Calculated properties

PET-OMat-S (machine-learned potential) predicts that CdSSnTe in R3m, No. 160 has a frequency of the lowest Γ-point optical mode (negative values denote imaginary frequencies) of 42.62 cm⁻¹.
CHGNet 0.3.0 (machine-learned potential) gives rhombohedral Sb ((0001) plane strained biaxially by +2%, remaining dimensions unchanged) a frequency of the lowest Γ-point optical mode (negative values denote imaginary frequencies) of 71.35 cm⁻¹.
DFT (PBE) gives Cd4SSeTe2 in Pm a frequency of the lowest Γ-point optical mode (negative values denote imaginary frequencies) of 27.34 cm⁻¹.
DFT (PBE) gives double perovskite Ba2YBiO6 in Fm-3m (on the lattice of Ba2YNbO6) a frequency of the lowest Γ-point optical mode (negative values denote imaginary frequencies) of -129.1 cm⁻¹, an average electronic part of the relative permittivity of 4.686, a directionally averaged long-wavelength refractive index of 2.165 and an optical birefringence (extraordinary minus ordinary) of 0.000.
MACE-MPA-0 (machine-learned potential) predicts that WMoO6 in P4cc (-2.4% biaxial strain in the (001) plane) has a frequency of the lowest Γ-point optical mode (negative values denote imaginary frequencies) of -45.14 cm⁻¹.
PET-MAD-S 1.6 (machine-learned potential) gives AlAsInSb in Pmm2, No. 25 ((001) plane strained biaxially by +0.5%) a frequency of the lowest Γ-point optical mode (negative values denote imaginary frequencies) of 58.97 cm⁻¹.
r2SCAN meta-GGA predicts that WPt3 in I4/mmm (-1.5% biaxial strain in the (001) plane) has a frequency of the lowest Γ-point optical mode (negative values denote imaginary frequencies) of 108.6 cm⁻¹.
SevenNet-l3i5 (machine-learned potential) gives AsCu6O8P in P23, No. 195 a frequency of the lowest Γ-point optical mode (negative values denote imaginary frequencies) of -98.14 cm⁻¹.
DFT (PBE) gives wurtzite HgSe a frequency of the lowest Γ-point optical mode (negative values denote imaginary frequencies) of 21.24 cm⁻¹.
SevenNet-0 (machine-learned potential) gives N2NbTa in P-3m1, No. 164 a frequency of the lowest Γ-point optical mode (negative values denote imaginary frequencies) of 72.40 cm⁻¹.
GFN1-xTB (tight binding) gives Al2AsP in P-4m2, No. 115 (using the Ga2PAs cell parameters) a frequency of the lowest Γ-point optical mode (negative values denote imaginary frequencies) of 100.7 cm⁻¹.
PET-MAD-S 1.6 (machine-learned potential) gives Si7Sn9 in Pm, No. 6 a frequency of the lowest Γ-point optical mode (negative values denote imaginary frequencies) of 32.99 cm⁻¹.
DFT (PBE) predicts that BGaP2 in R3m, No. 160 has a frequency of the lowest Γ-point optical mode (negative values denote imaginary frequencies) of 128.6 cm⁻¹.
MACE-MPA-0 (machine-learned potential) predicts that rutile GeO2 in P42/mnm (+2.4% biaxial strain in the (001) plane) has a frequency of the lowest Γ-point optical mode (negative values denote imaginary frequencies) of 161.8 cm⁻¹.
GFN1-xTB (tight binding) predicts that As4Ga5P in I-4, No. 82 has a frequency of the lowest Γ-point optical mode (negative values denote imaginary frequencies) of 74.99 cm⁻¹.
PET-OMAD-S (machine-learned potential) gives In5AsSb4 in R3m a frequency of the lowest Γ-point optical mode (negative values denote imaginary frequencies) of 25.30 cm⁻¹.
DFT-LDA predicts that hexagonal BiNa3 in P63/mmc, No. 194 has a frequency of the lowest Γ-point optical mode (negative values denote imaginary frequencies) of 35.13 cm⁻¹.
DFT (PBEsol) predicts that Ga2AlAs3 in Imm2 (+2% biaxial strain in the (001) plane) has a frequency of the lowest Γ-point optical mode (negative values denote imaginary frequencies) of 76.48 cm⁻¹.
SevenNet-l3i5 (machine-learned potential) gives ZrSnO4 in Cmmm (on the lattice of GeSnO4) a frequency of the lowest Γ-point optical mode (negative values denote imaginary frequencies) of -156.8 cm⁻¹.
PET-MAD-S 1.6 (machine-learned potential) predicts that Na6NI3 in Fm-3m has a frequency of the lowest Γ-point optical mode (negative values denote imaginary frequencies) of -66.59 cm⁻¹.
DFT (PBEsol) predicts that Al2AsSb in Pmn21 (-4.5% uniaxial strain along [010]) has a frequency of the lowest Γ-point optical mode (negative values denote imaginary frequencies) of 51.82 cm⁻¹.
DFT (PBEsol) predicts that Ge2O8SnZr in Cmmm, No. 65 has a frequency of the lowest Γ-point optical mode (negative values denote imaginary frequencies) of 86.98 cm⁻¹, an average electronic part of the relative permittivity of 4.732 and a directionally averaged long-wavelength refractive index of 2.175.
DFT (PBEsol) gives Cu3TaTe4 in P-43m, No. 215 a frequency of the lowest Γ-point optical mode (negative values denote imaginary frequencies) of 64.41 cm⁻¹, an average electronic part of the relative permittivity of 10.05, a directionally averaged long-wavelength refractive index of 3.170 and an optical birefringence (extraordinary minus ordinary) of 0.000.
PET-MAD-S 1.6 (machine-learned potential) predicts that As2Ga3P in P3m1, No. 156 ((0001) plane strained biaxially by +1.5%) has a frequency of the lowest Γ-point optical mode (negative values denote imaginary frequencies) of 58.67 cm⁻¹.
PET-OMAD-S (machine-learned potential) predicts that a 2D sheet of SSe3SnTi (ε = +2% along the shortest lattice translation, zero transverse strain) has a frequency of the lowest Γ-point optical mode (negative values denote imaginary frequencies) of 52.08 cm⁻¹.
DFT-LDA predicts that AlAs4B2Ga in P-42m, No. 111 has a frequency of the lowest Γ-point optical mode (negative values denote imaginary frequencies) of 104.1 cm⁻¹.
DFT (PBE) predicts that Ga2S3 in R-3c (+3.6% biaxial strain in the (0001) plane, other dimensions held) has a frequency of the lowest Γ-point optical mode (negative values denote imaginary frequencies) of 56.02 cm⁻¹.
DFT (PBE) gives SnSi4C5 in I-4m2 (-1.5% biaxial strain in the (001) plane) a frequency of the lowest Γ-point optical mode (negative values denote imaginary frequencies) of 136.9 cm⁻¹.
DFT (PBEsol) predicts that GeHfNi in F-43m, No. 216 ((001) plane strained biaxially by +1%) has a frequency of the lowest Γ-point optical mode (negative values denote imaginary frequencies) of 191.3 cm⁻¹.
DFT (PBEsol) predicts that MnN2Na2 in P-3m1, No. 164 has a frequency of the lowest Γ-point optical mode (negative values denote imaginary frequencies) of -45.63 cm⁻¹.
DFT (PBEsol) gives Si3Sn in P3m1, No. 156 (+2.4% [1-100] uniaxial strain) a frequency of the lowest Γ-point optical mode (negative values denote imaginary frequencies) of 63.97 cm⁻¹.
PET-OMat-S (machine-learned potential) predicts that Ge3Ti in Pm-3n, No. 223 has a frequency of the lowest Γ-point optical mode (negative values denote imaginary frequencies) of 27.11 cm⁻¹.